Calculated properties

beta-Ga2O3 in C2/m, Br on O's site, on the O site with 3 Ga neighbours at a mean 1.91 Å, net spin 0 μB at charge +3 and 1 μB at charge +2 by DD-r²SCAN (remark: one charge is never the lowest (negative U); one vibration describes it poorly; the host also self-traps holes; such barriers missed their lab check, and real ones can be far lower) -> classical barrier for hole capture at charge state +2 (configuration-coordinate diagram) 0.44 eV
C-type yttrium oxide, Zr substituting for Y (ZrY), Y site, CN = 6 (O), d_avg = 2.28 Å, M = 1 μB (q = 0), 0 μB (q = -1), metastable at q = -1 by HISS (remark: a lower electronic state was found; such barriers missed their lab check, and real ones can be far lower) -> classical e⁻ capture barrier (CCD curve crossing, q_initial = 0) 0.22 eV, electron capture barrier from Marcus theory (initial charge state 0) 0.19 eV
low quartz (silica), defect pair of P substituting for Si and a Si monovacancy (PSi–VSi), net spin moment: 0 μB for charge -1, 1 μB for charge -2 by HSE (remark: a lower electronic state was found; one charge is never the lowest (negative U); one vibration describes it poorly; such barriers missed their lab check, and real ones can be far lower) -> classical e⁻ capture barrier (CCD curve crossing, q_initial = -1) 0.19 eV
3C-SiC in F-43m, W on Si's site, net spin 0 μB at charge +2 and 1 μB at charge +1 by HSE (remark: from an extrapolated curve; such barriers missed their lab check, and real ones can be far lower) -> classical e⁻ capture barrier (CCD curve crossing, q_initial = +2) 0.51 eV
bixbyite indium oxide in Ia-3, cubic, defect pair of Ga substituting for In and an In monovacancy (GaIn–VIn), In sites: CN = 6 to O, d_avg = 2.19 Å, and CN = 6 to O, d_avg = 2.19 Å, M = 2 μB (q = +1), 1 μB (q = 0) by HISS (remark: the same atoms are lower as another defect; the host also self-traps holes; from an extrapolated curve; such barriers missed their lab check, and real ones can be far lower) -> classical barrier for hole capture at charge state 0 (configuration-coordinate diagram) 0.01 eV
diamond cubic Si in Fd-3m, interstitial C next to interstitial N, net spin 1 μB at charge 0 and 0 μB at charge -1 by DD-r²SCAN (remark: such barriers missed their lab check, and real ones can be far lower) -> classical e⁻ capture barrier (CCD curve crossing, q_initial = 0) 0.13 eV, electron capture barrier from Marcus theory (initial charge state 0) 0.12 eV, activation barrier for capture of a hole at charge -1, Marcus model 1.64 eV